DFT results

* alpha-alumina, nearest-neighbor Ge$_{\mathrm{Al}}$–Hf$_{\mathrm{Al}}$ pair, most stable geometry for each charge state: DD-r2SCAN (remark: not checked against measurements) transition level above valence band (-1/-2) 8.20 eV, pressure coefficient of the transition level's height above the valence band (-1/-2) 31 meV/GPa, pressure coefficient of the transition level's depth below the conduction band (-1/-2) 19 meV/GPa